Calculated properties

crystal  system  theory  remark  QTAIM charge of the reacting O atom at the transition state [e]  QTAIM charge of the reacting H atom at the transition state [e]  QTAIM charge of the reacting Co atom at the transition state [e]  QTAIM charge of the reacting C atom at the transition state [e]
amorphous SiO2 with 4.1 OH per nm²  reaction O-H* + CoCp(CO)2 → O-Co(CO)2* + CpH (CoCp(CO)2 = dicarbonyl(cyclopentadienyl)cobalt) at a full inhibitor layer of (dimethylamino)trimethylsilane (bound by SiMe3(NMe2) + H* → SiC3H9* + C2H7N; 2.8 per nm²), less one molecule per cell,, 1.45 nm² cell  r2SCAN+rVV10  one patch of a glass that a learned potential made; the slab has a lower form  -1.45  0.42  0.82  -0.15